First-principles data

hexagonal ZnAl$_{3}$O$_{5}$ (zinc aluminum oxide) (P6$_{3}$mc, no. 186); r2SCAN meta-GGA; magnetic moment 0.0 Bohr magnetons per atom
tetragonal SrPd$_{2}$Ge$_{2}$ (strontium palladium germanide) (I4/mmm, no. 139); r2SCAN meta-GGA; magnetic moment 0.0 Bohr magnetons per atom
monoclinic SrMnWO$_{6}$ (strontium manganese tungsten oxide) (P2$_{1}$/m, no. 11); r2SCAN+U (remark: the magnetic order is undecided); magnetic moment 0.3 Bohr magnetons per atom
orthorhombic Y$_{2}$Ge (yttrium germanide) (Pmma, no. 51); r2SCAN meta-GGA (remark: the magnetic order is undecided); magnetic moment 0.0 Bohr magnetons per atom
La6Ni23 (Fm-3m); r2SCAN meta-GGA (remark: the magnetic order is undecided); magnetic moment 0.2 Bohr magnetons per atom
NiOs2O6 (P42/mnm); r2SCAN meta-GGA; magnetic moment 0.0 Bohr magnetons per atom
monoclinic Na$_{2}$O$_{3}$Te (P2$_{1}$/c, no. 14); HSE06 hybrid DFT; magnetic moment 0.0 Bohr magnetons per atom
SO (P21); r2SCAN+rVV10; magnetic moment 0.0 Bohr magnetons per atom
trigonal CCuGe (P3, no. 143); r2SCAN meta-GGA (remark: the magnetic order is undecided); magnetic moment 0.0 Bohr magnetons per atom
monoclinic Sr$_{3}$Nb$_{2}$As$_{4}$ (strontium niobium arsenide) (P2$_{1}$/c, no. 14); r2SCAN meta-GGA; magnetic moment 0.0 Bohr magnetons per atom
trigonal FeSc$_{2}$TaS$_{6}$ (iron scandium tantalum sulfide) (P312, no. 149); r2SCAN+rVV10; magnetic moment 0.0 Bohr magnetons per atom
monoclinic Tl$_{3}$FeI$_{5}$ (thallium iron iodide) (P2$_{1}$/m, no. 11); r2SCAN+U+rVV10 (remark: the magnetic order is undecided); magnetic moment 0.1 Bohr magnetons per atom
BiCu3Fe4O12 (Im-3); r2SCAN meta-GGA; magnetic moment 0.7 Bohr magnetons per atom
orthorhombic CaUO$_{4}$ (calcium uranium oxide) (Pca2$_{1}$, no. 29); r2SCAN meta-GGA; magnetic moment 0.0 Bohr magnetons per atom
triclinic Bi$_{2}$Mn$_{3}$Si (P-1, no. 2); r2SCAN+rVV10; magnetic moment 0.2 Bohr magnetons per atom
monoclinic Sb$_{2}$SrTe$_{4}$ (C2/m, no. 12); r2SCAN meta-GGA; magnetic moment 0.0 Bohr magnetons per atom
hexagonal Cs-Ni-Pt compound Cs$_{5}$NiPt$_{3}$ (P-62m, no. 189); r2SCAN meta-GGA (remark: the magnetic order is undecided); magnetic moment 0.0 Bohr magnetons per atom
rhombohedral Co$_{4}$Ge (cobalt germanide) (R-3m, no. 166); r2SCAN meta-GGA; magnetic moment 1.4 Bohr magnetons per atom
MnTiTe2 (P-3m1); r2SCAN+rVV10; magnetic moment 0.0 Bohr magnetons per atom
monoclinic Zn$_{2}$TiTe$_{4}$ (zinc titanium telluride) (Pm, no. 6); r2SCAN+rVV10; magnetic moment 0.0 Bohr magnetons per atom
MnVO3 (Cmcm); r2SCAN+U; magnetic moment 1.2 Bohr magnetons per atom
cubic Nb-Mn-Fe compound Nb$_{12}$Mn$_{3}$Fe (Fm-3, no. 202); DFT (PBEsol); magnetic moment 0.0 Bohr magnetons per atom
CuAuCrO5 (Cmc21); r2SCAN+U; magnetic moment 0.0 Bohr magnetons per atom
trigonal Zn$_{3}$AlSb$_{3}$ (zinc aluminum antimonide) (P3, no. 143); r2SCAN+rVV10; magnetic moment 0.0 Bohr magnetons per atom
TiNi3Sb4 (P-3m1); r2SCAN+rVV10; magnetic moment 0.0 Bohr magnetons per atom
orthorhombic Be$_{4}$MnO$_{5}$ (beryllium manganese oxide) (Pmn2$_{1}$, no. 31); r2SCAN+U; magnetic moment 0.0 Bohr magnetons per atom
monoclinic Sc$_{10}$Ti$_{13}$N$_{27}$ (scandium titanium nitride) (C2/m, no. 12); r2SCAN meta-GGA; magnetic moment 0.0 Bohr magnetons per atom
monoclinic NaAg$_{3}$RuO$_{5}$ (sodium silver ruthenium oxide) (C2/m, no. 12); r2SCAN meta-GGA; magnetic moment 0.0 Bohr magnetons per atom
tetragonal AsFO$_{4}$V (P4$_{1}$, no. 76); r2SCAN+U+rVV10 (remark: the magnetic order is undecided); magnetic moment 0.0 Bohr magnetons per atom
trigonal MnSc$_{2}$HfSe$_{6}$ (manganese scandium hafnium selenide) (P31c, no. 159); r2SCAN+rVV10; magnetic moment 0.0 Bohr magnetons per atom
rhombohedral BN$_{5}$Sc$_{4}$ (R-3m, no. 166); r2SCAN meta-GGA; magnetic moment 0.0 Bohr magnetons per atom
orthorhombic FeGeS$_{2}$ (Pnma, no. 62); r2SCAN+rVV10; magnetic moment 0.0 Bohr magnetons per atom